Simulation summary

[HSE06] zinc-blende ZnTe, interstitial Hf diffusion, 2+ charge state (remark: this method missed its lab check): migration barrier (in all three dimensions) = 0.89 eV